[optB88-vdW] Au3Cd (Pm-3m): near-Fermi-level density of states (DOS, window half-width ≈ 0.2 eV) = 0.321 states/eV per atom
[LDA (VWN)] 1T-platinum ditelluride: near-Fermi-level density of states (DOS, window half-width ≈ 0.2 eV) = 0.421 states/eV per atom, average vF = 5.135 10⁵ m/s
[HSE] Pd7Hg (Fm-3m, No. 225): near-Fermi-level density of states (DOS, window half-width ≈ 0.2 eV) = 1.160 states/eV per atom
[DFT-LDA] CoMo3 (Immm, No. 71), uniaxial strain ε = +0.5% along [001]: near-Fermi-level density of states (DOS, window half-width ≈ 0.2 eV) = 1.245 states/eV per atom, average vF = 2.974 10⁵ m/s, near-EF spin polarization = -20.11 %, largest atomic spin magnetic moment = 0.923 μ_B
[HSE] ScZn3 (P63/mmc, No. 194): near-Fermi-level density of states (DOS, window half-width ≈ 0.2 eV) = 0.354 states/eV per atom
[HSE03+SOC] GeSbTe3 (R3m, No. 160): near-Fermi-level density of states (DOS, window half-width ≈ 0.2 eV) = 0.657 states/eV per atom
[rev-vdW-DF2] GeSi8C (R3m), on the lattice of SnSi8C: near-Fermi-level density of states (DOS, window half-width ≈ 0.2 eV) = 0.049 states/eV per atom
[HISS] Ag2In (Fd-3m, No. 227): near-Fermi-level density of states (DOS, window half-width ≈ 0.2 eV) = 0.254 states/eV per atom